DFT results

Cu2Al2Te3Se (space group C2)
functional: DFT-r2SCAN
formation energy: -0.49 eV per atom